Computed values

1. InGaZnO₄ (P2/m, No. 10), vacancy–Mg defect pair (V(Zn)–Mg(Zn)), Ga and Zn ordered in rows, charge -1, spin 1/2, about C1 symmetry, nucleus: In with 6 O at 2.09 to 2.24 Å, 4.73 Å from the atom with the most spin: PBEsol on HSE06 geometries (remark: this charge is never the stable one) ¹¹⁵In nuclear quadrupole coupling constant -186 MHz, site spin magnetisation (Voronoi-cell integration) 0.000 electrons
2. amorphous SiO₂ with 4.1 OH per 100 Å² of surface, bis(ethylcyclopentadienyl)ruthenium adsorbed on a full inhibitor layer of HCOOH (bound by HCOOH + OH* → CHO2* + H2O; 4.1 per nm²), 1.45 nm² cell: ωB97M-V//r²SCAN+rVV10 (remark: not checked against measurements; one patch of a glass that a learned potential made; the slab has a lower form) energy of molecular adsorption, with negative values meaning bound -0.95 eV
3. O at a Σ = 13 (314̄0)[0001] symmetric tilt GB in hexagonal close-packed Ru, one solute atom per 0.83 nm²: RPBE (remark: the same calculation in r2SCAN missed its lab check) lowest segregation energy, referenced to an interstitial site in bulk Ru (negative values favour segregation) -1.72 eV
4. chlorine-terminated m-HfO₂(1̄11) with a Cl surface density of 9.2 nm⁻², top Hf atom (originally bonded to 4 O and 3 Cl) carrying 1 py (py = pyridine), 1.31 nm² cell: r²SCAN+rVV10 (remark: includes the strain of a crowded layer) Bader charge on Hf 2.51 e, net Bader charge of all ligands 0.12 e, outward shift of the Hf atom 3.78 angstrom, minimum Hf-surface bond length 2.45 angstrom, number of surface bonds retained by the Hf atom 3
5. ordered Hf₀.₅Zr₀.₅O₂ (Pc, No. 7), Mg–C defect pair (Mg(Hf)–C(O)), polar orthorhombic phase, Hf and Zr in alternate (001) planes, charge +2, on the O site with 2 Hf at 2.04 to 2.13 Å and 1 Zr at 2.17 Å: r2SCAN (remark: such values missed their lab check) initial-state O 1s core-level binding energy shift relative to the pristine crystal for an atom 1.4 Å from the defect center 2.52 eV, initial-state O 1s core-level binding energy shift relative to the pristine crystal for an atom 1.6 Å from the defect center 2.26 eV, initial-state O 1s core-level binding energy shift relative to the pristine crystal for an atom 2.3 Å from the defect center 0.08 eV, initial-state O 1s core-level binding energy shift relative to the pristine crystal for an atom 2.6 Å from the defect center 0.04 eV, initial-state O 1s core-level binding energy shift relative to the pristine crystal for an atom 3.1 Å from the defect center 0.29 eV, O 1s BE(defective) − BE(pristine), initial state only, single atom, 4th highest value of 4 kinds of site at 3.2 Å from the defect centre -0.17 eV
6. isolated Ir adatom on Ir(111) with 0.25 ML of Zr substituted into the surface layer: transition-state theory on RPBE with r²SCAN+rVV10's prefactor (remark: not checked against measurements; functionals disagree on its spin; the added element's arrangement is assumed) single-path hopping rate in the most favorable direction at 25 °C 1.5 s⁻¹, single-path hopping rate in the most favorable direction at 100 °C 380 s⁻¹, single-path hopping rate in the most favorable direction at 250 °C 220000 s⁻¹, single-path hopping rate in the most favorable direction at 400 °C 7.4e+06 s⁻¹
7. Ge (Fd3̄m, No. 227), intrinsic SF on (111), under 3% compressive strain along the plane's normal, counting the work against that constant stress, repeated every 45 Å: TASK on r²SCAN geometries (remark: not checked against measurements) computed band gap of the perfect crystal 0.363 eV
8. the reaction CH3OH* → CH3* + OH* on Ni(111): RPBE//rev-vdW-DF2 activation energy from the adsorbed reactant 1.83 eV, E_TS relative to the gas-phase reactant 1.83 eV
9. Mo(110) (clean surface), surface Mo atom (bonded to 10 Mo, and to O of the adsorbate; 0.1 Å above the adsorbate-free surface's top heavy atom; one of 2 alike) beside intact adsorbed MeCHO, coverage 0.89 per nm²: RPBE ΔSCF on r²SCAN+rVV10 geometries Fermi-referenced Mo 3d5/2 XPS binding energy calibrated to a single measured peak 227.84 eV, Mo 3d5/2 BE shift from the substrate signal -0.06 eV
10. Si-terminated TaSi₂(101̄2) surface with one Si atom at 0.4 Å depth replaced by C, C relaxes off the site: BEEF-vdW on rescaled rev-vdW-DF2 geometries (remark: the same calculation in rev-vdW-DF2 missed its lab check on pure metals) ΔE for host + CH₄(g) → host with C in place of one Si + 2 H₂(g) + Si(s) 3.22 eV, segregation energy relative to the equivalent site 4.2 Å below the surface (negative if this site is favored) -1.09 eV
11. otherwise H-covered Si(110), band of the antisymmetric Ge-H stretch of GeH3 bonded to Si (one mode per cell) at the reacting site after the step GeH4(g) → GeH3* + H* (at two bonded surface atoms (bare Si and bare Si)), 1.3 nm² cell: rev-vdW-DF2 (remark: the product may have lower forms) average length of the bonds undergoing the stretching vibration 1.545 angstrom